1. Li12NiPt [P2/m, monoclinic]: MS-PBEl (remark: doubtful: it includes the strain energy of another functional's geometry) E_form -0.05 eV/atom